Computed values

Ge on Ga's site next to Mn on Ga's site in wurtzite GaN [P63mc] (charge 0, spin 5/2, about C1 symmetry, nucleus: Mn with 4 N at 2.06 to 2.11 Å, part of the defect and with the most spin) was studied in DD-PBE0 on HSE06 geometries (remark: not checked against measurements), where its manganese-55 quadrupolar coupling constant equals 16.6 MHz.
Within DD-PBE0 on HSE06 geometries, a manganese atom occupying a tin lattice site in rutile tin(IV) oxide (charge 0, spin 3/2, about D2h symmetry, nucleus: Mn with 6 O at 1.94 to 1.96 Å, part of the defect and with the most spin) (remark: not checked against measurements) is found to have a manganese-55 quadrupolar coupling constant of -7.60 MHz.
Within PBEsol on HSE06 geometries, a manganese atom occupying a hafnium lattice site in hafnon (hafnium(IV) silicate) (charge +2, spin 5/2, about Cs symmetry, nucleus: Mn with 6 O at 1.85 to 2.07 Å, part of the defect and with the most spin) (remark: not checked against measurements) is found to have a manganese-55 quadrupolar coupling constant of 24.4 MHz.
Manganese at a substitutional site in cubic diamond (carbon) (charge +1, spin 1, about C3v symmetry, nucleus: Mn with 12 C at 1.77 to 2.56 Å, part of the defect and with the most spin) was studied in DD-PBE0 on HSE06 geometries (remark: not checked against measurements), where its manganese-55 quadrupolar coupling constant equals 1.08 MHz.